First-principles data

Q: What does GGA-PBEsol give for GePb3 (space group P-4m2) (at 1 GPa)?
A: The electronic density of states near the Fermi level (within about 0.2 eV) is 0.239 states/eV per atom.

Task: estimate the GGA-PBEsol result for SnSi₂Ge₃ (space group C222₁).
Answer: formation enthalpy 0.05 eV per atom

Q: What does MS2 give for Ga₃AlP₄ (space group Cm) ((001) plane strained biaxially by +3%, remaining dimensions unchanged)?
A: The electron effective mass m* is 0.18 m₀.

Task: estimate the GGA-PBE result for monoclinic Cr₃Te₄.
Answer: formation enthalpy -0.17 eV per atom

Q: What does GGA-PBE give for Zn5S3Se2 (space group Imm2)?
A: The formation enthalpy is -0.50 eV per atom.

Q: What does GGA-PBE give for Ru₁₁Mo (space group Pmm2) (+2% axial strain in the [100] direction)?
A: The unit cell dimension a is 2.785 angstrom, the cell length b is 12.88 angstrom, the lattice constant c is 4.703 angstrom, the ρ is 11.88 g/cm^3, the mean nearest-neighbour distance is 2.657 angstrom and the shortest Ru–neighbor distance in the first coordination shell is 2.646 angstrom.

Task: estimate the revPBE result for Ni₂PtPd (space group Pmmm).
Answer: magnetic moment per atom 0.54 μ_B/atom

Q: What does rVV10 give for InSbSe3 (space group R3m)?
A: The K0 is 38 GPa.